| formula | symmetry | case | method | remark | result |
|---|---|---|---|---|---|
| tetragonal Ni3Si | I4/mmm | in the Ni3Ge lattice | DFT (LDA) | - | density of electronic states g(E) within roughly 0.2 eV on either side of the Fermi level 0.690 states/eV per atom; mean Fermi velocity ⟨v_F⟩ 3.445 10⁵ m/s; highest spin magnetic moment among all atomic sites 0.000 μ_B |
| orthorhombic Cu2PbTe3 | Imm2 | - | SevenNet-0 (machine-learned potential) | doubtful: it relaxed to a cell whose proportions differ from the given one's by over 8% | E_f -0.15 eV atom⁻¹ |
| cubic Lu3AlC | Pm-3m | in the Y3AlC lattice | DFT-HSE06 | - | lowest zone-center optical phonon frequency (negative if imaginary) 83.69 1/cm |
| zinc-blende SiGe | - | +1.2% uniaxial deformation along [001] | DFT (LDA) | - | calculated smallest direct gap 1.616 eV |
| orthorhombic RuIr5 | Cmmm | +1% equibiaxial strain in (001) | SevenNet-l3i5 (machine-learned potential) | - | mean atomic volume 14.5 Å³ per atom |
| 1T-PtS2 | - | +3% equibiaxial strain in (10-10) | r2SCAN+D3(BJ) | - | strain-induced change in total energy 11.71 meV per atom; avg. in-plane stress (+ = tension) 3.264 GPa |
| rhombohedral Ga3Al4Sb7 | R3m | - | DFT (LDA) | - | hole effective mass (harmonic mean over directions) 0.088 m_0 |
| TaTiW2 | Fm-3m | - | mBEEF | - | density of electronic states g(E) within roughly 0.2 eV on either side of the Fermi level 1.103 states/eV per atom; mean Fermi velocity ⟨v_F⟩ 5.542 10⁵ m/s |
| Ca2PdAu | Fm-3m | - | DFT-r2SCAN | - | mean atomic volume 22.5 Å³ per atom |
| CsPd2H | Fd-3m | - | optB88-vdW | - | polycrystalline Poisson's ratio ν (Hill average) 0.359; isotropic aggregate V_P 3.309 km s⁻¹; transverse sound velocity v_t of the polycrystalline aggregate 1.551 km s⁻¹; Θ_D (elastic) 194.7 K |
| tetragonal MgZnO2 | P4/mmm | -1.5% uniaxial deformation along [110] | DFT-r2SCAN | - | mean atomic volume 9.5 Å³ per atom |
| orthorhombic Ta2NbTiN4 | Pmm2 | - | DFT-PBEsol | - | Θ_D (elastic) 668.3 K |